TiZr2HfTe8 in No. 10 | rVV10 | calculated bandgap: 0.00 eV
CaSr5O6 in No. 12, -3% biaxial strain in the (010) plane | HSE | average volume per atom: 16.0 A^3/atom
Cu3AgCo3 in No. 44 | v2-sregTM | D(E) averaged from about 0.2 eV below to about 0.2 eV above E_F: 0.696 states/eV per atom | spin polarisation near the Fermi level: -56.58 % | maximum spin magnetic moment on a single atom: 1.689 μ_B
TiCoGe in P63/mmc | MACE-MPA-0 (machine-learned potential) | θ_D from the mean sound velocity: 402.2 K